First-principles data

Q: What does ωB97X-D3(BJ) give for the gas-phase oxidative addition IrCl3 + Si2H6 → Ir(SiH3)2Cl3 (remark: a species has a lower, rearranged form)?
A: The Ir Hirshfeld charge (product) is 0.18 e.

Task: estimate the ωB97X-D3(BJ) result for the gas-phase oxidative addition Ir(acac)(CO)2 + PH3 → IrH(acac)(PH2)(CO)2 (acac: acetylacetonate).
Answer: Ir Hirshfeld charge (product) 0.17 e

Task: estimate the ωB97X-D3(BJ) result for the gas-phase oxidative addition Ir(acac)(cod) + N2H4 → Ir(acac)(NH2)2(cod) (acac: acetylacetonate, cod: 1,5-cyclooctadiene).
Answer: Ir Hirshfeld charge (product) 0.38 e